Calculated properties

formula, symmetry, system, theory, remark, result
MgCd3O4, P3m1, -, PBEsol, doubtful: the gap is so narrow that the bands may be crossed or inverted, calculated band gap 0.1 eV
Ca2TiSiO6, "P4/mmm, tetragonal", P4/mmm order with 67% unlike pairs, PBEsol, -, density 4.102 g/cc; ⟨dNN⟩ 1.963 Å
YSc2Al2N5, "Imm2, orthorhombic", -, PBEsol, -, hole eff. mass (directional harmonic avg.) 0.388 m_0
YTaO4, "I-4m2, tetragonal", -, PBE, -, hole eff. mass (directional harmonic avg.) 2.881 m_0